When the indium-vacancy pair (In_Hf–V_O) in m-HfO2 (charge +2, spin 1/2, on the O site with 3 Hf at a mean 2.08 Å, about C1 symmetry, nucleus: Hf with 7 O at 2.03 to 2.23 Å, 2.19 Å from the atom with the most spin) is calculated with DD-PBE0 on HSE06 geometries (remark: the isotropic part lacks core polarization), the A_iso(¹⁷⁷Hf) is -13.1 MHz and the ¹⁷⁷Hf dipolar HFC A_dip (A∥ = A_iso + 2A_dip) is 0.32 MHz.